| Formula | Space group | System | Method | Result |
|---|---|---|---|---|
| zinc-blende CdS | F-43m | Co on Cd's site | DD-RSH-CAM | distance from the Co atom to its nearest neighbour, S (charge 0) 2.42 Å; displacement of the Co atom from the lattice site (charge 0) 0.02 Å |
| 2H-MoS2 | P63/mmc | Co on Mo's site | DD-RSH-CAM | distance from the Co atom to its nearest neighbour, S (charge 0) 2.42 Å; displacement of the Co atom from the lattice site (charge 0) 0.06 Å; distance from the Co atom to its nearest neighbour, S (charge -1) 2.42 Å; displacement of the Co atom from the lattice site (charge -1) 0.04 Å; distance from the Co atom to its nearest neighbour, S (charge -2) 2.42 Å; displacement of the Co atom from the lattice site (charge -2) 0.03 Å |